Antisite Al on the Cu sublattice (Al_Cu) in AlCu (C2/m) (Wyckoff position 2a of Cu, monoclinic cell with β = 125°) was studied in PBEsol + defect scattering theory (remark: not checked against measurements), where its orientationally averaged specific residual resistivity (dilute limit) equals 2.91 μΩ cm per at.%.
Within r2SCAN+rVV10, Sb:Hf0.5Zr0.5O2 in the antipolar Pbca phase, 12.5 cation% Sb, with compensating V_O on 3.12% of O sites (no applied stress, one SQS realization with cell contents Hf14Zr14Sb4O62) is found to have an average AIM (Bader) charge of Sb of 2.01 e, an average AIM (Bader) charge of Hf of 2.73 e, an average AIM (Bader) charge of Zr of 2.69 e and an average AIM (Bader) charge of O of -1.35 e.
An O atom (of a hydroxyl; neighbours In at 2.11 Å (which has 5 O), In at 2.15 Å (5 O); H at 0.990 Å; 0.99 Å from the defect) at interstitial H (charge +1; as a hydroxyl; nearest metals In at 2.6 Å, In at 2.6 Å, In at 2.7 Å, In at 3.2 Å and In at 3.5 Å) in amorphous In-Ga-Zn oxide (In:Ga:Zn = 4:1:1) was studied in HSE06 on r2SCAN geometries (remark: such values missed their lab check; a learned potential made the glass; the structure isn't a minimum in HSE06), where its ¹⁷O quadrupole coupling constant (C_Q) equals -5.00 MHz and its asymmetry parameter of the nuclear quadrupole interaction equals 0.85.
Within ωB97X-D3(BJ), the gas-phase abstraction TS connecting the reactants MoCl4 + CH3 to the products MoCl3 + CH3Cl (quartet path) is found to have an imaginary-mode wavenumber (magnitude) of 523 cm⁻¹, an additional inter-reactant Mo–C bond distance of 4.55 Å, a Mayer bond order for the additional inter-reactant Mo-C bond of 0.15, an overall charge on the first reactant's atoms by Hirshfeld (stockholder) partitioning of -0.11 e and an α minus β electron population on the first reactant's atoms of 2.42.
Within RPBE//rev-vdW-DF2, adsorbed Rh(CH2CHCH2)3 on Rh(111) (remark: the same calculation in rev-vdW-DF2 missed its lab check) is found to have an E_ads (negative if bound) of 0.18 eV and a ΔEf (vs. Rh(s), CH4(g), H2(g)) of 11.68 eV.
Within r2SCAN+rVV10, a single Cu adatom on freestanding graphene with one C vacancy, lattice expanded 2% in both in-plane directions (where the adatom comes to rest) (remark: this method missed its lab check) is found to have a d⊥ from the sheet mid-plane of 1.01 Å.
Within RPBE//r2SCAN+rVV10, the etch step (*Si)3SiH + CF2(g) → (*Si)2SiH-CF2-*Si (CF2 inserting into the Si-Si back bond) on Si(111), with one H on each top Si atom (1.15 nm² cell) (remark: r2SCAN+rVV10 missed its lab check on barriers) is found to have a forward activation barrier starting from the adsorbed reactant of 0.80 eV, an energy of the transition state relative to the isolated reactants of 0.91 eV, an Ea,rev of 1.26 eV and an effective barrier, defined as the largest rise from any state to a later state of 0.91 eV.
An O atom (bonded to 3 In and 1 Zn at 2.00 to 2.36 Å) in a-In–Ga–Zn–O with cation ratio In:Ga:Zn = 2:3:1 (quenched, defect-free, sample ID 1) was studied in HSE06 on r2SCAN geometries (remark: such values missed their lab check; a learned potential made the glass), where its ¹⁷O quadrupole coupling constant (C_Q) equals -2.11 MHz.
the aqueous cleavage of the Hf-O bond of Hf(OH)3-OAl(OH)2(H2O) (a cluster model of doped or mixed HfO2) by H2O2 (keeping its O-O bond) (with 3 extra explicit water molecules and 1 M etchant, route where the new group first attaches to the metal) was studied in r2SCAN-D4/SMD//B3LYP-D4 (remark: this method missed its lab check; includes the metal's uptake of water; the metal may hold too few waters; forms with a further bridge, which can be much lower, were left out), where its complexation free energy at 25 °C (reactant complex minus separated reactants) equals -82.4 kJ mol⁻¹, its ΔG of TS1 for Hf-O bond formation at 25 °C with respect to the separate reactants equals -37.8 kJ mol⁻¹, its ΔG of the first intermediate (bond unbroken, new non-aqua ligand on the metal) vs. separated reactants at 25 °C equals -70.3 kJ mol⁻¹, its Gibbs free energy of the second transition state (H transfer) relative to the separated reactants at 25 °C equals -63.1 kJ mol⁻¹, its relative free energy of the bond-intact second intermediate bearing a new non-aqua ligand on the metal (25 °C, sum of isolated reactants set to zero) equals -97.1 kJ mol⁻¹ and its TS3 free energy relative to infinitely separated reactants (Hf–O bond-forming step with 3 H transfers, T = 25 °C) equals -79.9 kJ mol⁻¹.
Within transition-state theory on rev-vdW-DF2//r2SCAN+rVV10, the reaction MoO2Cl2 → MoO2Cl* + Cl* on bare TiC(100) (1.21 nm² cell, gas at 10 Pa) (remark: this method missed its lab check on sticking probabilities; the product can fall back, so it assumes a further step that takes 1 s; the saddle may be that of another motion) is found to have a log10(r_net / s⁻¹) per site at 150 °C, competing reactions neglected of -9.8, a log10(r_net / s⁻¹) per site at 250 °C, competing reactions neglected of -7.6, a log10(r_net / s⁻¹) per site at 350 °C, competing reactions neglected of -6.2 and a log10(r_net / s⁻¹) per site at 450 °C, competing reactions neglected of -5.1.
Within PBEsol + Boltzmann transport, B2 AgSc (Pm-3m) (remark: the same calculation in r2SCAN missed its lab check) is found to have an electron mean free path λ at 295 K, from the ρλ product and the phonon-limited resistivity of 4.77 nm and a current-weighted mean electron scattering length λ_mfp at 295 K of 4.96 nm.
Within HSE06 on r2SCAN geometries, an O atom (bonded to 3 In and 1 Zn; 3.85 Å from the defect) at interstitial H (charge +1; as a hydroxyl; nearest metals In at 2.3 Å, In at 2.5 Å, In at 2.6 Å, Ga at 2.6 Å and In at 3.2 Å) in a-In–Ga–Zn–O with cation ratio In:Ga:Zn = 5:1:3 (remark: such values missed their lab check; a learned potential made the glass; the sign means little, as η is near 1) is found to have a ¹⁷O quadrupole coupling constant (C_Q) of -1.47 MHz.
the gas-phase dissociative ionization e⁻ + SiCl4(PMe3) → SiCl3(PMe3)⁺ + Cl + 2 e⁻ was studied in B2GP-PLYP-D3(BJ)//ωB97X-D3(BJ) (remark: not checked against measurements), where its thermochemical threshold at 0 K equals 8.88 eV.
Within CCSD(T)//ωB97X-D3(BJ), the gas-phase dissociative ionization e⁻ + GaMe2Cl → GaMeCl + CH3⁺ + 2 e⁻ (remark: not checked against measurements) is found to have a thermochemical threshold at 0 K of 13.04 eV.
Co at the coincidence interface of Cu(111) with Ru(0001) (one solute atom per 0.72 nm², matched at 13:12 surface cells, rotated by 16.1°, Ru strained by -2.7% and -2.7%) was studied in DFT (PBEsol) (remark: not checked against measurements; an idealized interface, with no sites tried inside the Ru), where its segregation energy at the preferred site with respect to the substitutional position in bulk Cu (negative = exothermic) equals -0.23 eV.
An O atom (bonded to 1 In and 2 Zn at 1.95 to 2.06 Å) in a-In–Ga–Zn–O with cation ratio In:Ga:Zn = 1:3:6 (quenched, defect-free, sample ID 3) was studied in r2SCAN with semicore states (remark: such values missed their lab check; a learned potential made the glass), where its ¹⁷O quadrupole coupling constant (C_Q) equals 3.36 MHz.